We ran r²SCAN on Rb2Li3GaS4 [Ibam] and found that its quadrupole coupling size (Ga) is 4.51 MHz, its highest NQR line (Ga) is 2.28 MHz, its field gradient Vzz (S) is 9.20 ×10²¹ V/m², its field gradient's asymmetry (S) is 0.08, its quadrupole coupling size (S) is 15.4 MHz and its highest NQR line (S) is 7.73 MHz. We ran r²SCAN on Ba6Re2ON6 [R-3, rhombohedral] and found that its quadrupole coupling size (Re) is 3414 MHz, its highest NQR line (Re) is 1024 MHz, its field gradient Vzz (O) is 0.19 ×10²¹ V/m², its field gradient's asymmetry (O) is 0.00, its quadrupole coupling size (O) is 0.115 MHz and its highest NQR line (O) is 0.035 MHz. We ran r²SCAN+rVV10 on K2CdZnCl6 [R-3] and found that its quadrupole coupling size (Cl) is 23.9 MHz and its highest NQR line (Cl) is 12.0 MHz. We ran r²SCAN on La3Cu4Al4 [I-43m] and found that its quadrupole coupling size (Cu) is 4.04 MHz, its highest NQR line (Cu) is 2.02 MHz, its field gradient Vzz (Al) is 0.59 ×10²¹ V/m², its field gradient's asymmetry (Al) is 0.00, its quadrupole coupling size (Al) is 2.10 MHz and its highest NQR line (Al) is 0.630 MHz. When LaCoBN [P4/nmm] is calculated with r²SCAN, the quadrupole coupling size (Co) is 45.7 MHz, the highest NQR line (Co) is 9.80 MHz, the field gradient Vzz (B) is -1.12 ×10²¹ V/m², the field gradient's asymmetry (B) is 0.00, the quadrupole coupling size (B) is 1.10 MHz and the highest NQR line (B) is 0.550 MHz. When La5NiGa2 [Pbam, orthorhombic] is calculated with r²SCAN, the quadrupole coupling size (Ga) is 7.64 MHz and the highest NQR line (Ga) is 4.07 MHz. When LaRhSbO6 [P312] is calculated with r²SCAN, the quadrupole coupling size (O) is 6.00 MHz and the highest NQR line (O) is 1.70 MHz. We ran r²SCAN+rVV10 on C18H32MnN2O8P2 [P-1, triclinic] and found that its quadrupole coupling size (Mn) is 21.6 MHz, its highest NQR line (Mn) is 6.26 MHz, its field gradient Vzz (P) is 5.06 ×10²¹ V/m² and its field gradient's asymmetry (P) is 0.28. We ran r²SCAN on SrBeAsH [P3m1] and found that its quadrupole coupling size (Be) is 0.151 MHz, its highest NQR line (Be) is 0.075 MHz, its field gradient Vzz (As) is -7.22 ×10²¹ V/m², its field gradient's asymmetry (As) is 0.00, its quadrupole coupling size (As) is 54.3 MHz and its highest NQR line (As) is 27.1 MHz. When Ba2MgAl7 [P-4m2] is calculated with r²SCAN, the quadrupole coupling size (Mg) is 6.07 MHz and the highest NQR line (Mg) is 1.82 MHz. When FrYZnTe3 [Cmcm] is calculated with r²SCAN+rVV10, the quadrupole coupling size (Zn) is 7.96 MHz and the highest NQR line (Zn) is 2.28 MHz. We ran r²SCAN on PdZnAl3 [Cmce, orthorhombic] and found that its quadrupole coupling size (Zn) is 8.57 MHz and its highest NQR line (Zn) is 2.45 MHz. We ran r²SCAN+U+rVV10 on C2H14CuF8N2O4V2 [P-1] and found that its quadrupole coupling size (Cu) is 104 MHz, its highest NQR line (Cu) is 52.8 MHz, its field gradient Vzz (V) is 3.40 ×10²¹ V/m², its field gradient's asymmetry (V) is 0.40, its quadrupole coupling size (V) is 4.28 MHz and its highest NQR line (V) is 0.902 MHz. When Ti2IrIn [P4/mmm, tetragonal] is calculated with r²SCAN, the quadrupole coupling size (In) is 202 MHz and the highest NQR line (In) is 33.6 MHz. We ran r²SCAN on La2PdCu3Zn4 [P-4m2, tetragonal] and found that its quadrupole coupling size (Pd) is 135 MHz and its highest NQR line (Pd) is 40.4 MHz. When K2MnZr3S8 [R3m, rhombohedral] is calculated with r²SCAN+rVV10, the quadrupole coupling size (Zr) is 9.70 MHz and the highest NQR line (Zr) is 2.91 MHz.